Computed values

Compound & Case & Method & Remark & Result \\
\hline
a-SiCN:H with 21 at.% H (modeled as Si₄₆N₃₂C₂₆H₂₈) & reaction Si-H + HCl → Si-Cl + H2 of one molecule with one Si-H bond, cleavage of one 1.49 Å bond chosen for a low-lying transition state, between an attacked Si bonded to 1 H and 3 C and a leaving H bonded to 1 Si & r2SCAN on r2SCAN+rVV10 geometries & the same calculation in r2SCAN+rVV10 missed its lab check on reaction energies; the glass is a bond-switching model; this glass's gap and easiest reactions may be those of defects & reaction energy ΔE (from the isolated molecule and bare glass, byproduct released as gas, negative if favorable) -0.81 eV \\
clean Si₀.₇₅Ge₀.₂₅(001)-(2×1) at the in-plane lattice constant of Si (−1.0% strain) & reaction Sn (adatom) + Si (top layer) → Sn (top layer) + Si (adatom) (an adatom's exchange into the top layer), surface supercell of 2.36 nm² & r2SCAN+rVV10 & not checked against measurements; one random arrangement of the alloy & reaction energy ΔE 0.22 eV \\
reaction Mo((CH3)3CN)(N(CH3)2)* → Mo(N(CH3)2)* + (CH3)3CN* on Mo/Si-terminated tetragonal MoSi2(110) & - & RPBE//rev-vdW-DF2 & this method puts whole depositions too far uphill & ΔE_rxn (species adsorbed separately) 0.16 eV \\
SnO₂ (amorphous) & reaction Sn-O + H2O → Sn-OH + H-O of one molecule with one Sn-O bond, bond selected as typical, Sn–O distance 2.22 Å, first shell of 7 O for the attacked Sn and 3 Sn for the leaving O, Sn–O–Sn angles involving the bond 113°, 139° & PBE0-D3(BJ) on r2SCAN+rVV10 geometries & the same calculation in r2SCAN+rVV10 missed its lab check on reaction energies; a learned potential made the glass; other bonds change too; the search is unsure in glasses with a metal; the attacked bond doesn't fully break & energy of the product minus that of the free molecule plus the empty glass 0.90 eV \\
HCOOH(a) → COOH(a) + H(a) on Ru(0001) precovered with 2.9 trimethylenemethane/nm² & 1.02 nm² cell, tmm: trimethylenemethane & rev-vdW-DF2 & not checked against measurements & ΔE_rxn (species adsorbed separately) -0.47 eV \\
otherwise clean Ge(001)-2×1 with an in-plane strain of −1.5% & reaction SiH2Cl* → SiH2* + Cl* (decomposition of an adsorbed fragment; the group's Cl moves to a surface Ge atom that is three or more bonds from its site, and its Si atom bonds to a surface Ge atom that is two bonds from its site) at the two atoms of one dimer (Ge-SiH2Cl and Ge-Cl), surface supercell of 2.48 nm² & r2SCAN+rVV10 & not checked against measurements; a state with two lone dangling bonds may have a lower, spin-polarized form; the reference surface relaxed to a lower form & reaction energy ΔE 0.36 eV \\
Zn(C₂H₅)* + PtF₆* → Zn(C₂H₅)F* + PtF₅* on Pt(111) & - & r2SCAN+rVV10//rev-vdW-DF2 & this method puts whole depositions too far uphill & ΔE_rxn (species adsorbed separately) -0.70 eV \\
Si(111) with one Cl bonded to every outermost Si atom & etch step (*Si)3SiCl + F(g) → Si-F-Si, with the radical bridging the two atoms whose bond has parted (F• breaking the Si-Si back bond), cell area 1.15 nm² & RPBE//r2SCAN+rVV10 & not checked against measurements; its electronic state is in doubt & energy of reaction, separated reactants to product -1.90 eV \\